First-principles data

Tl4Ge3Br12 (space group I4/mmm) by HSEsol -> V/N 30.1 Å³ per atom